Formula	Symmetry	System	Method	Result
Cl4Cs2I2Nb	I4/mmm, tetragonal	neutral vacant Nb site (VNb), 36-atom simulation cell, with respect to the elemental phases	PBEsol	ΔEf 4.88 eV
Ti2Mo3	R-3m	(11-20) surface, 8.8 Å film	r2SCAN	vacuum work function 4.63 eV